Simulation summary

r2SCAN+rVV10 gives ScAsS3 (Pnma, No. 62) a magnitude of e²qQ/h at the As site of 103 MHz and a highest-frequency As NQR line of 51.6 MHz.